DFT results

WMo5N6 [R32], Zr substitutional on Mo (ZrMo) (site 1 of 3), 1/20 substitution; DFT (r2SCAN); substitution energy: -3.14 eV
ScInO3 [R3], Ge substitutional on In (GeIn) (site 1 of 2), 1/8 substitution; SCAN+rVV10 (remark: doubtful: it includes the strain energy of another functional's geometry); substitution energy: 2.18 eV
Ca2Pt7GaSi3 [I-4m2], As substitutional on Si (AsSi) (5-fold site), 1/6 substitution; hybrid DFT (HSE06); substitution energy: 0.80 eV
RuAl6 [Cmcm], Cr substituting for Ru, 1 in 4; DFT (r2SCAN) (remark: doubtful); substitution energy: 1.93 eV
PdAl3 [Pnma], Ge substitutional on Al (GeAl) (9-fold site), 1/24 substitution; hybrid DFT (HSE06); substitution energy: 0.65 eV
ordered PbS0.75Se0.25 [Pmmm], As substitutional on Se (AsSe), 1/4 substitution; r2SCAN+rVV10 (remark: doubtful: it includes the strain energy of another functional's geometry); substitution energy: 1.75 eV
Mn5Si3-type Zr5Si3, Au substitutional on Zr (AuZr) (8-fold site), 1/20 substitution; DFT (PBEsol); substitution energy: 1.69 eV
CaP2N4 [Cc], Mo substituting for P (site 2 of 2), 1 in 8; rev-vdW-DF2 (remark: doubtful: it includes the strain energy of another functional's geometry); substitution energy: 2.41 eV